otherwise H-covered Si(110), reaction Ge2H6(g) → GeH3* + GeH3* (dissociative adsorption; GeH3 goes to the Si atom and GeH3 to the Ge atom) at two bonded surface atoms (bare Si and bare Ge), 1.25 nm² cell
functional: RPBE//r²SCAN+rVV10
remark: not checked against measurements; other bonds change too; the product isn't quite the equation's
reaction energy (from the separated reactants to the product): 0.11 eV

adsorbate-free Rh (111) facet, C atom (bonded to 3 H and C; 3.4 Å above the adsorbate-free surface's top heavy atom; one of 3 alike) of intact adsorbed Si(OEt)4, surface concentration Γ = 1.01 nm⁻²
functional: r²SCAN on r²SCAN+rVV10 geometries
Bader charge of C (ground state): 0.01 e
range of the initial-state C 1s shifts over the like atoms (highest less lowest): 0.13 eV

CH₃CH(CH₃)OH(ads) → CH₃CH(CH₂)OH(ads) + H(ads) on the Ru(0001) surface
functional: rev-vdW-DF2
remark: this method missed its lab check
activation barrier from the adsorbed reactant: 0.60 eV
energy of the transition state relative to the gas-phase reactant: -0.31 eV

germanium dangling bond with two Ge neighbors and one O neighbor, near the interface between Ge(001) and GeO₂, 0.9 Å into the Ge from interface 1, total charge -1, reaction: Ge-H + H in a bond of the channel → bare Ge + H2
functional: HSE06 + transition-state theory with a kT/h prefactor
remark: one path at one site in one model; the bonds that change differ from those named; not checked against measurements
log10 of the zero-point-corrected forward rate per second (at 125 °C): 3.8
log10 of the zero-point-corrected forward rate per second (at 400 °C): 7.7
log10 of the zero-point-corrected reverse rate per second (at 125 °C): -0.8
log10 of the zero-point-corrected reverse rate per second (at 400 °C): 5.0

polar o-phase (Pca21) HfO₂ (100) film with 8 layers of metal ions and vacuum on both sides, polarization along c, H₂O adsorbed on both sides, 2 per side per 25 Å² surface cell
functional: r²SCAN+rVV10
remark: not checked against measurements
spacing between cation layers 1 and 2 (counted from the surface, mean of both faces): 2.635 Å
spacing between cation layers 2 and 3 (counted from the surface, mean of both faces): 2.617 Å
spacing between cation layers 3 and 4 (counted from the surface, mean of both faces): 2.615 Å
spacing between cation layers 4 and 5 (counted from the surface, mean of both faces): 2.614 Å

the gas-phase ion-pair formation e⁻ + SnF2I → SnF2⁺ + I⁻ + e⁻
functional: CCSD(T)//ωB97X-D3(BJ)
remark: not checked against measurements
thermochemical threshold energy at 0 K: 8.66 eV

amorphous In-Ga-Zn oxide (In:Ga:Zn = 1:1:2), Ga atom (neighbours O at 1.81, 1.86 and 1.87 Å; nearest metal Ga at 2.88 Å; 1.53 Å from the defect) with the most spin in its sphere at an O vacancy (charge +1; the missing O was bonded to 2 Ga and 1 Zn; nearest metals Ga at 1.5 Å, Ga at 1.8 Å, Zn at 2.0 Å, In at 3.2 Å and Zn at 3.2 Å)
functional: r²SCAN
remark: not checked against measurements; a learned potential made the glass; the structure isn't a minimum in HSE06; this method's Ga and In couplings were 30 to 70% too small in two measured radicals; the isotropic part lacks core polarization; this form is never the stable one in HSE06
isotropic ⁶⁹Ga hyperfine coupling: 1151 MHz
principal ⁶⁹Ga hyperfine value (smallest in size): 1082 MHz
principal ⁶⁹Ga hyperfine value (middle in size): 1083 MHz
principal ⁶⁹Ga hyperfine value (largest in size): 1288 MHz

amorphous InGaZnO4 with 6.9 OH per nm², Ga atom (in C2H6Ga; bonded to 2 C, and to 2 O of the surface) of reacted GaMe3 (split into C2H6Ga (on O) and CH3 (on Ga)), coverage 0.86 per nm²
functional: r²SCAN ΔSCF on r²SCAN+rVV10 geometries
remark: its lab check passed, but had no case like this; one small patch, and a learned potential made the glass; the surface is metastable, as it has a lower form; other products may be lower
core-level Ga 2p3/2 binding-energy shift (relative to the substrate's own line): 0.05 eV
initial-state part of the Ga 2p3/2 shift (relative to the substrate's own line): -0.06 eV
final-state (screening) part of the Ga 2p3/2 shift (relative to the substrate's own line): 0.11 eV

bare bixbyite Y2O3(111), reaction Y* + 3 H(Me2amd)(g) → Y vacancy holding 3 H + Y(Me2amd)3(g) (Me2amd = N,N'-dimethylacetamidinate) at a top Y atom (originally bonded to 5 O), 1.94 nm² cell
functional: RPBE//r²SCAN+rVV10
remark: r2SCAN+rVV10 missed its lab check on which materials etch
overall reaction energy per atom removed: 0.78 eV

(101) face of α-cristobalite (SiO₂) bearing 4.9 chlorine atoms per square nanometer, HfCl4 adsorbed, 1.63 nm² supercell, gas pressure 10 Pa
functional: transition-state theory on optB88-vdW//r²SCAN+rVV10
remark: not checked against measurements
log10 of the equilibrium fractional coverage by the intact molecule, ignoring reactions (250 °C): -8.8

the reaction MoOF4(g) + 2 Al(CH3)3(g) → Mo(s) + 2 Al(CH3)F2(g) + CO(g) + 3 CH4(g)
functional: ωB97M-V with measured sublimation enthalpies
remark: this method missed its lab check
reaction enthalpy at 298 K: -6.04 eV

amorphous phase of In-Ga-Zn-O with 3:1:1 cation stoichiometry, O atom (bonded to 2 In and 1 Ga at 1.83 to 2.12 Å), quenched sample no. 2, free of defects
functional: HSE06 on r²SCAN geometries
remark: such values missed their lab check; a learned potential made the glass
quadrupole coupling C_Q of ¹⁷O: 6.01 MHz